Pb2CdSnCl8 (P2/m), 119Sn Mössbauer spectrum | r2SCAN+rVV10 | δ(Sn) relative to CaSnO3 or SnO2 4.37 mm/s | Mössbauer quadrupole splitting of tin -0.32 mm/s | Sn-site Vzz 3.87 ×10²¹ V/m² | EFG asymmetry (Sn) 0.28
Mg4AuSn (R-3m), 119Sn Mössbauer spectrum | r2SCAN | δ(Sn) relative to CaSnO3 or SnO2 1.89 mm/s | Mössbauer quadrupole splitting of tin -0.94 mm/s | Sn-site Vzz 11.3 ×10²¹ V/m² | EFG asymmetry (Sn) 0.00